First-principles data

We ran PBEsol+DMFT at 600 K on FeCaO2 [P2_1/m] and found that its DMFT fractional weight of one magnetic ion species in the states at the poorer gap edge is 74 %.
We ran PBEsol+DMFT at 600 K on TiO(OH) [Pnma] (double counting: following, bands: pbesol, kelvin: 600) and found that its DMFT fractional weight of one magnetic ion species in the states at the poorer gap edge is 92 %.
We ran r²SCAN+DMFT at 600 K on Ni2O3 [R-3c] (double counting: following, bands: r2scan, kelvin: 600) and found that its DMFT fractional weight of one magnetic ion species in the states at the poorer gap edge is 0.00 %.
When cotunnite-type MnF2 [Pnma] is calculated with r²SCAN+DMFT at 600 K, the DMFT fractional weight of one magnetic ion species in the states at the poorer gap edge is 0.00 %.